W-Co-Zn compound WCo2Zn (No. 123)
functional: DFT-HSE06
E_form: 0.39 eV atom⁻¹

Pd-Cd-Al compound Pd4Cd3Al (No. 139)
functional: r²SCAN+SOC
E_form: -0.54 eV atom⁻¹

C18H10F2N2Te4 (P-1)
functional: r²SCAN+D3(BJ)
E_form: -0.04 eV atom⁻¹

Ta-Fe-Ga compound TaFe6Ga (No. 123)
functional: LAK
remark: doubtful: it includes the strain energy of another functional's geometry
E_form: 0.20 eV atom⁻¹

Pb3SnHg2Te6 (P3m1)
functional: PET-OMat-S (machine-learned potential)
E_form: -0.24 eV atom⁻¹

Sc-Pt-Pd-Zn compound Sc4PtPd2Zn (No. 166)
functional: DFT-PBEsol
E_form: -0.86 eV atom⁻¹

Cd2HgS2Te (No. 119)
functional: PET-OMat-S (machine-learned potential)
E_form: -0.39 eV atom⁻¹

Ti2TeSe (No. 187)
functional: RPA@r²SCAN
E_form: -0.96 eV atom⁻¹

NaAu3VTe4 (sodium gold vanadium telluride) (No. 215)
functional: DFT-r2SCAN
E_form: -0.30 eV atom⁻¹

Na2BaPb2Te4 (C2/m)
functional: PET-OMat-S (machine-learned potential)
E_form: -0.79 eV atom⁻¹

DyCsSe2 (R-3m)
functional: DFT-PBEsol
E_form: -1.70 eV atom⁻¹

Zr-Co-Al compound ZrCo3Al2 (No. 123)
functional: MACE-MPA-0 (machine-learned potential)
E_form: -0.45 eV atom⁻¹

In2Al4As5Bi (No. 156)
functional: r²SCAN+D3(BJ)
remark: doubtful: it includes the strain energy of another functional's geometry
E_form: -0.37 eV atom⁻¹

Mn-Fe compound Mn13Fe3 (No. 38)
functional: DFT-r2SCAN
remark: doubtful
E_form: 0.20 eV atom⁻¹

wurtzite InN (P63mc)
functional: vdW-DF3-opt1
E_form: -0.09 eV atom⁻¹
experiment: formation enthalpy = -4.8 kcal/mol (298 K)

Nb4Se3S5 (No. 156)
functional: r²SCAN+D3(BJ)
E_form: -1.14 eV atom⁻¹

SrMg2Au2Si2 (strontium magnesium gold silicide) (No. 166)
functional: DFT-HSE06
E_form: -0.51 eV atom⁻¹

MgHf2N (C2/m)
functional: MS0
E_form: -0.87 eV atom⁻¹

Co-Au-Cu-Sn compound CoAu2CuSn4 (No. 156)
functional: r²SCAN+rVV10
E_form: -0.06 eV atom⁻¹

NaZr3O6 (sodium zirconium oxide) (No. 8)
functional: N12
remark: doubtful: it includes the strain energy of another functional's geometry
E_form: -2.96 eV atom⁻¹

KCaSbBr2Cl4 (No. 5)
functional: DFT (LDA)
remark: doubtful: it includes the strain energy of another functional's geometry
E_form: -1.92 eV atom⁻¹

NaPb2F5 (sodium lead fluoride) (No. 139)
functional: r²SCAN+rVV10
E_form: -2.59 eV atom⁻¹

TaHf6 (I4/mmm)
functional: DFT-HSE06
E_form: 0.16 eV atom⁻¹

AlSb (aluminum antimonide) (No. 63)
functional: DFT-HSE06
remark: doubtful: it includes the strain energy of another functional's geometry
E_form: -0.02 eV atom⁻¹
experiment: AlSb (sphalerite, F-43m): formation enthalpy = -12.44 kcal/mol (298 K, extrapolated from 800 K with constant ΔCp, solid-electrolyte emf)